TlNbO3 (P4mm) / MACE-MPA-0 (machine-learned potential) (remark: doubtful: it relaxed to a cell whose proportions differ from the given one's by over 8%) / ΔH_f: -2.17 eV per atom
HfZr2MoN4 (P3m1) / r2SCAN+SOC / ΔH_f: -1.40 eV per atom
Ga2B5N6P (R3m, rhombohedral) / r2SCAN+SOC / ΔH_f: -0.53 eV per atom
AlTaO4 (Cmmm) / r2SCAN meta-GGA / ΔH_f: -3.15 eV per atom
ZnCd2Se3 (I212121, orthorhombic) / optPBE-vdW / ΔH_f: -0.53 eV per atom
CaCoCu2O4 (P4/mmm, tetragonal) / optB86b-vdW (remark: doubtful: it includes the strain energy of another functional's geometry) / ΔH_f: -1.34 eV per atom
BeMn3S4 (Cm, monoclinic) / SevenNet-0+D3(BJ) (machine-learned potential) (remark: doubtful) / ΔH_f: -0.71 eV per atom
MgMo2Rh3 (P4/mmm, tetragonal) / SevenNet-l3i5 (machine-learned potential) / ΔH_f: -0.28 eV per atom
InPO4 (indium orthophosphate) (F-43m, cubic) / GGA-PBEsol / ΔH_f: -1.91 eV per atom
In3Al4P7 (R3m, rhombohedral) / PET-OMAD-S (machine-learned potential) / ΔH_f: -0.39 eV per atom
Nb2Ni3Co (R-3m, rhombohedral) / r2SCAN meta-GGA / ΔH_f: -0.12 eV per atom
CsMgZn3As3 (Pmm2, orthorhombic) / PET-OMAD-S (machine-learned potential) / ΔH_f: -0.38 eV per atom
Pb3CdSe2Te2 (R3m, rhombohedral) / DFT-LDA / ΔH_f: -0.23 eV per atom
Ta2WMoC4 (Pmm2, orthorhombic) / GGA-PBEsol / ΔH_f: -0.24 eV per atom
YSc2In3Te4S2 (C2) / HSE06 hybrid DFT / ΔH_f: -1.20 eV per atom
Li4Zr2Se3S3 (Cm) / GGA-PBEsol / ΔH_f: -1.37 eV per atom
InGa2Se2 (R3m, rhombohedral) / SG4 / ΔH_f: -0.32 eV per atom
SrRhAl4Si2 (P4/mmm, tetragonal) / MS2 / ΔH_f: -0.50 eV per atom
InGa3Te3S (P3m1) / PBEsol+D3(BJ) (remark: doubtful: it includes the strain energy of another functional's geometry) / ΔH_f: -0.33 eV per atom
Na3LiH4S4 (P1, triclinic) / r2SCAN meta-GGA / ΔH_f: -0.83 eV per atom
Ga2TeS (R3m, rhombohedral) / PET-OMat-S (machine-learned potential) / ΔH_f: -0.20 eV per atom
IrNi2Ge4 (R-3m, rhombohedral) / DFT-LDA / ΔH_f: -0.29 eV per atom
Ga4PN2Sb (R3m) / HSE06 hybrid DFT / ΔH_f: -0.11 eV per atom
Mg4SeTe3 (Pm, monoclinic) / GGA-PBEsol / ΔH_f: -0.91 eV per atom
Cd4PbS5 (I4/mmm) / rev-vdW-DF2 (remark: doubtful: it includes the strain energy of another functional's geometry) / ΔH_f: -0.64 eV per atom
Sr3ZnN (Pm-3m, cubic) / GGA-PBEsol / ΔH_f: -0.35 eV per atom
RbCsAg4P2 (I-4m2, tetragonal) / GGA-PBEsol / ΔH_f: -0.14 eV per atom
Co2RhAl3 (Cmmm) / GGA-PBEsol / ΔH_f: -0.76 eV per atom
Y2Cu2Sn2Se5S (P1) / optB88-vdW (remark: doubtful: it includes the strain energy of another functional's geometry) / ΔH_f: -1.04 eV per atom
BaZnSi3 (I-4m2, tetragonal) / GGA-PBEsol / ΔH_f: -0.24 eV per atom
BeCdSn2As4 (I-4, tetragonal) / r2SCAN meta-GGA / ΔH_f: -0.21 eV per atom
NaCdP (P4/nmm) / GGA-PBEsol / ΔH_f: -0.29 eV per atom